RbScS2 in P63/mmc, no. 194, with the lattice vectors of CsScS2; r2SCAN meta-GGA; harmonic mean of the directional hole effective masses 0.614 m0
T-yttrium orthoniobate, +2% (001) biaxial strain; vdW-DF3-opt2 (remark: doubtful); harmonic mean of the directional hole effective masses 2.132 m0
CuBGe4N4 in P-43m, no. 215; v2-sregTM; harmonic mean of the directional hole effective masses 1.038 m0
yttrium trichloride in Pmmn, no. 59; r2SCAN meta-GGA (remark: doubtful); harmonic mean of the directional hole effective masses 1.887 m0